* Cr2S3 [R-3]: B3LYP total magnetic moment per atom 0.00 μB per atom
* LuNi5 [P6/mmm], +2.4% biaxial strain in the (11-20) plane: DFT (LDA) total magnetic moment per atom 0.12 μB per atom
* NiO, two-dimensional structure, fixed CuO cell: WC total magnetic moment per atom 0.57 μB per atom
* ErSi2 [P6/mmm], +1% axial strain in the [0001] direction: DFT-PBEsol (remark: doubtful: the cells may be in different spin or electronic states, so their differences needn't come from the stated change) total magnetic moment per atom 0.73 μB per atom
* Na2V2O3F2 [C2/m]: PBE+U total magnetic moment per atom 0.00 μB per atom
* Sr2HfRuO6 [C2/m], (001) plane strained biaxially by -2%: DFT-PBE total magnetic moment per atom 0.20 μB per atom
* PdNi2 [Immm], AFM, alternating (010) planes: DFT-PBE total magnetic moment per atom 0.00 μB per atom
* Ru2FeSn [Fm-3m]: AM05 total magnetic moment per atom 1.02 μB per atom; vs expt.: saturation moment per atom = 0.825 μB (Heusler, 77 K, in a field of 7 kOe)